At the DFT-LDA level, ordered Hf₀.₂₅Ti₀.₇₅Si₀.₅Ge₀.₅ (Pm) (pressure: 4.5 GPa) shows a density of states N(E) averaged over approximately EF ± 0.2 eV of 0.268 states/eV per atom.
According to DFT (PBE), ordered Ge₀.₅Si₀.₅O₂ (Cmmm) ((100)-plane biaxial strain: +1%, cell clamped out of plane) has a ΔE vs. the undeformed cell of 3.242 meV per atom and an average in-plane normal stress (+ tensile, − compressive) of 6.322 GPa.
At the BLYP+D3(BJ) level, ordered In₀.₅AlGa₀.₅O₃ (R3) ((0001)-plane biaxial strain: +3%, cell clamped out of plane) shows a calculated bandgap energy of 2.50 eV.
According to PET-OMat-S+D3(BJ) (machine-learned potential), rhombohedral perovskite LaAlO₃ ((0001)-plane biaxial strain: +3%, cell clamped out of plane) (remark: without LO-TO splitting) has a highest-frequency Γ mode without LO–TO splitting of 680 cm-1.